{"formula": "Ag2 Ga1 Ge1 La1", "sg": "P4/nmm", "xc": "r2SCAN", "plasma frequency [eV]": 4.62, "rms Fermi velocity [×10⁵ m/s]": 6.90, "resistivity times mean free path [×10⁻¹⁶ Ω m²]": 16.8, "lowest plasma frequency [eV]": 3.98, "highest plasma frequency [eV]": 4.91, "resistivity times mean free path along best axis [×10⁻¹⁶ Ω m²]": 14.5}
{"formula": "RbRu(NH3)6(ClO4)2Cl2", "sg": "R-3", "xc": "r2SCAN+rVV10", "site moments (Ru) [μB]": 0.71}
{"formula": "Bi1 Co1 Sc1", "sg": "F-43m", "xc": "r2SCAN", "electrons per atom (filled shells, Sc 3d)": 1.9, "band centre from the Fermi level (filled shells, Sc 3d) [eV]": -1.77, "electrons per atom (filled shells, Co 3d)": 8.0, "band centre from the Fermi level (filled shells, Co 3d) [eV]": -1.66, "electrons per atom (filled shells, Bi 6s)": 1.7, "band centre from the Fermi level (filled shells, Bi 6s) [eV]": -11.47}
{"formula": "Cr3 In1 Mn2 Se8", "sg": "R-3m", "xc": "r2SCAN", "band centre from the valence band top (filled shells, Cr 3d) [eV]": -2.39, "electrons per atom (filled shells, Se 4p)": 4.7, "band centre from the valence band top (filled shells, Se 4p) [eV]": -2.98}
{"formula": "RbK2PuO5", "sg": "Immm", "xc": "r2SCAN+U", "nearest neighbours (Pu–O) [Å]": 1.93, "nearest neighbours (K–O) [Å]": 2.67, "nearest neighbours (Rb–O) [Å]": 3.13}
{"formula": "O4 Yb1 Zn3", "sg": "Cmmm", "xc": "HSE06", "calculated band gap [eV]": 0.00}
{"formula": "FrCuCmS3", "sg": "Cmcm", "xc": "r2SCAN+rVV10", "nearest neighbours (Cu–S) [Å]": 2.29, "nearest neighbours (Cm–S) [Å]": 2.72, "nearest neighbours (Fr–S) [Å]": 3.59}
{"formula": "Ca8 Pt2 Sn1", "sg": "C2/m", "xc": "r2SCAN", "energy of formation [eV per atom]": -0.61}
{"formula": "Cu3 Ni1", "sg": "P4/mmm", "xc": "r2SCAN", "mean Bader basin volume (Ni) [Å³]": 11.1, "mean Bader basin volume (Cu) [Å³]": 11.1}
{"formula": "Co2 K2 O6 Pt1", "sg": "C2/m", "xc": "r2SCAN+U", "volume [Å³ per atom]": 12.5}
{"formula": "Bi4 O11 V2", "sg": "P21/c", "xc": "r2SCAN", "volume [Å³ per atom]": 14.4}
{"formula": "Ba2 In1 Pd6 Zn1", "sg": "R-3", "xc": "r2SCAN", "quadrupole coupling size (Pd) [MHz]": 166, "highest NQR line (Pd) [MHz]": 49.0, "field gradient Vzz (Zn) [×10²¹ V/m²]": 11.1, "field gradient's asymmetry (Zn)": 0.00, "quadrupole coupling size (Zn) [MHz]": 32.8, "highest NQR line (Zn) [MHz]": 9.85}
{"formula": "Mn1 Ti2", "sg": "Cmcm", "xc": "r2SCAN", "nearest neighbours (Ti–Mn) [Å]": 2.44}
{"formula": "ZnV2O6", "sg": "P-1", "xc": "r2SCAN", "mean Bader charge (Zn) [e]": 1.47, "mean Bader charge (V) [e]": 2.31, "mean Bader charge (O) [e]": -1.01}
{"formula": "Br5 Cs3 Mn1", "sg": "I4/mcm", "xc": "r2SCAN+U+rVV10", "effective density of valence states at 300 K [per cm³]": 2.5e+20, "distance to the next valence band of its spin [eV]": 0.00, "distance to the valence top of the other spin [eV]": 0.06}
{"formula": "Fe1 Ga2 S3 Se1", "sg": "P1", "xc": "r2SCAN", "distance to the next valence band of its spin [eV]": 0.94}
{"formula": "C6H16ClN", "sg": "P31c", "xc": "HSE06", "calculated band gap [eV]": 7.12}
{"formula": "RhGaAl2", "sg": "Cmcm", "xc": "r2SCAN", "reflectance (450 nm) [%]": 51, "reflectance (550 nm) [%]": 51, "reflectance (633 nm) [%]": 53, "reflectance (650 nm) [%]": 53}
{"formula": "CsH3P2O7·H2O", "sg": "P-1", "xc": "r2SCAN", "shear modulus [GPa]": 9.7, "Young's modulus [GPa]": 25.0, "Poisson ratio": 0.29, "density [g/cm³]": 2.77, "hydrostatic bulk modulus [GPa]": 18.8, "universal anisotropy index": 1.8}
{"formula": "Mg2Sn", "sg": "Pnma", "xc": "r2SCAN", "interband ε2 (0.5 eV)": 8.2, "interband ε2 (0.75 eV)": 4.7, "interband ε2 (1 eV)": 11, "interband ε2 (1.25 eV)": 18, "interband ε2 (1.5 eV)": 20, "interband ε2 (2 eV)": 34}
{"formula": "Rb6Au2BrCl3", "sg": "C2/m", "xc": "r2SCAN+rVV10", "electron density of states mass [m_e]": 0.72, "effective density of conduction states at 300 K [per cm³]": 1.5e+19, "distance to the next conduction band [eV]": 0.19, "hole mass [m_e]": 4.2, "hole density of states mass [m_e]": 10, "effective density of valence states at 300 K [per cm³]": 8.1e+20}
{"formula": "Ge1 P1 Rb3 Se7", "sg": "P-1", "xc": "r2SCAN+rVV10 shifted to the HSE06 gap", "refractive index at 589 nm (at 14° from a)": 2.31, "refractive index at 589 nm (at 34° from b)": 2.35, "refractive index at 589 nm (at 45° from c)": 2.63}
{"formula": "Au15 In2 Y2", "sg": "R-3m", "xc": "r2SCAN", "resistivity times mean free path along worst axis [×10⁻¹⁶ Ω m²]": 20.3}
{"formula": "Ba2YO3F", "sg": "P4/nmm", "xc": "r2SCAN", "field gradient Vzz (Y) [×10²¹ V/m²]": 10.7, "field gradient's asymmetry (Y)": 0.00, "field gradient Vzz (F) [×10²¹ V/m²]": -0.092, "field gradient's asymmetry (F)": 0.00}